Calculated properties

Calculations on ordered AlAs0.5Sb0.5 (R3m) (+1.6% biaxial strain in the (10-10) plane) with DFT (PBE) yield an E(ε) − E(0) of 4.928 meV per atom and an average of the two in-plane principal stresses (tension taken as positive) of 1.812 GPa. With PET-MAD-S 1.6 (machine-learned potential), we obtain for InTaO4 (indium tantalate) (Cmmm) (-2% biaxial strain in the (100) plane) an E(ε) − E(0) of 14.81 meV per atom and an average of the two in-plane principal stresses (tension taken as positive) of -10.20 GPa. Calculations on SnPbGe2 (P-4m2) (-1.5% biaxial strain in the (110) plane) with DFT (PBEsol) yield an E(ε) − E(0) of 3.321 meV per atom and an average of the two in-plane principal stresses (tension taken as positive) of -1.141 GPa. Calculations on ordered CuIn0.5Al0.5O2 (Imm2) (-1% biaxial strain in the (100) plane) with SevenNet-0+D3(BJ) (machine-learned potential) yield an E(ε) − E(0) of 2.547 meV per atom and an average of the two in-plane principal stresses (tension taken as positive) of -3.433 GPa. With PET-OMat-S (machine-learned potential), we obtain for Cs2AlGaS4 (C2) (-1.2% biaxial strain in the (001) plane) an E(ε) − E(0) of 0.726 meV per atom and an average of the two in-plane principal stresses (tension taken as positive) of -0.307 GPa. With DFT (PBE), we obtain for ZnSiN2 (zinc silicon nitride) (P3m1) (+2.4% biaxial strain in the (0001) plane, other dimensions held) an E(ε) − E(0) of 14.87 meV per atom and an average of the two in-plane principal stresses (tension taken as positive) of 8.919 GPa. Calculations on SrPbNb2O6 (P4/mmm) (+2% biaxial strain in the (001) plane) with SevenNet-l3i5 (machine-learned potential) yield an E(ε) − E(0) of 11.70 meV per atom and an average of the two in-plane principal stresses (tension taken as positive) of 6.582 GPa. Calculations on RuW2NbO8 (Cmmm) (+3% uniaxial strain along [001]) with DFT (PBEsol) yield an E(ε) − E(0) of 7.695 meV per atom and an axial stress under uniaxial loading (tensile positive) of 7.326 GPa. With EAM (force field), we obtain for CoNi2Cu (P2/m) (-2.4% uniaxial strain along [010], other dimensions held) an E(ε) − E(0) of 6.532 meV per atom and an axial stress under uniaxial loading (tensile positive) of -8.123 GPa. Calculations on CdCl2 (cadmium chloride) (R-3m) (+2% biaxial strain in the (0001) plane) with DFT-LDA yield an E(ε) − E(0) of 3.955 meV per atom and an average of the two in-plane principal stresses (tension taken as positive) of 1.330 GPa. Calculations on CdZn2O3 (P63mc) (+1.6% uniaxial strain along [0001]) with PET-OMAD-S (machine-learned potential) yield an E(ε) − E(0) of 1.395 meV per atom and an axial stress under uniaxial loading (tensile positive) of 2.202 GPa. Calculations on Si3Ge5 (Pmm2) (-1.5% biaxial strain in the (100) plane) with r2SCAN meta-GGA yield an E(ε) − E(0) of 6.299 meV per atom and an average of the two in-plane principal stresses (tension taken as positive) of -3.001 GPa. With PET-OMat-S (machine-learned potential), we obtain for paraelectric lithium niobate (+1.5% biaxial strain in the (0001) plane) an E(ε) − E(0) of 3.735 meV per atom and an average of the two in-plane principal stresses (tension taken as positive) of 3.529 GPa. With PET-OMat-S (machine-learned potential), we obtain for a freestanding sheet of GeSb2SeTe3 (+0.5% biaxial strain in its plane) an E(ε) − E(0) of 0.202 meV per atom and a mean in-plane stress (σxx + σyy)/2 (negative in compression) of 0.306 N/m. With PET-OMat-S (machine-learned potential), we obtain for Ba2TiSnO6 (P4/mmm) (+1% biaxial strain in the (001) plane, other dimensions held) an E(ε) − E(0) of 2.888 meV per atom and an average of the two in-plane principal stresses (tension taken as positive) of 3.236 GPa. Calculations on ordered Ge0.25Si0.75O2 (P-4) (+3% uniaxial strain along [100], other dimensions held) with rigid-ion Morse (force field) (remark: doubtful) yield an E(ε) − E(0) of 9.982 meV per atom and an axial stress under uniaxial loading (tensile positive) of 5.841 GPa.